Computed values

SCAN predicts that Rb3KC4O4 (Amm2) (remark: doubtful: it includes the strain energy of another functional's geometry) has an E_mix (ref. KCO and RbCO, both I4/mmm) of 5.364 meV per atom.
SCAN gives RbKC2O2 (Cmcm) (remark: doubtful: it includes the strain energy of another functional's geometry) an E_mix (ref. KCO and RbCO, both I4/mmm) of 7.035 meV per atom.